- H at a subsurface interstitial site of Si-terminated IrSi(011), axes b < a < c, the most weakly bound atom of an adsorbed layer of 10.2 H atoms/nm² (8 per cell), with the others left on the surface, most stable site up to 2.15 Å deep: rev-vdW-DF2 (remark: this method missed its lab check on pure metals) ΔE relative to on-surface H 1.29 eV
- subsurface interstitial H under the Si-terminated PtSi(011) surface, axes b < a < c, 1.3 H atoms/nm², most stable site up to 2.37 Å deep: r2SCAN+rVV10 on rescaled rev-vdW-DF2 geometries (remark: the same calculation in rev-vdW-DF2 missed its lab check on pure metals; a host atom moved far off its site; reference state: run without spin, though it may be magnetic) ΔE relative to on-surface H 1.62 eV